Within LDA, LiAlPb<sub>2</sub>O<sub>6</sub> in P4/mmm, tetragonal (remark: doubtful) is found to have a D(E) averaged from about 0.2 eV below to about 0.2 eV above E<sub>F</sub> of 0.184 states/eV per atom.
Within HSE06, Ba2ZrRuO6 in Fm-3m is found to have a largest single-site spin moment (m<sub>max</sub>) of 1.178 μB.